DFT results

| Formula | System | Functional | Remark | Initial-state oxygen 1s core-electron binding energy minus its mean value in the film without defects [eV] | Initial-state O 1s core-level shift (CLS) from the same atom's binding energy in the pristine structure [eV] |
|---|---|---|---|---|---|
| amorphous InGaZnO4 of low density (4.75 g/cm³) | O atom (bonded to 1 In, 1 Ga and 1 Zn; 3.41 Å from the defect) at interstitial H (charge -1; as H on metal; nearest metals Ga at 1.5 Å, In at 3.0 Å, Ga at 3.2 Å, Ga at 3.4 Å and Ga at 3.5 Å) | r2SCAN | not checked against measurements; a learned potential made the glass; usually not the lowest form at this charge; without the cell's charged background, about 0.2 eV higher per unit of positive charge; with the core hole its sign may differ | -0.35 | -0.25 |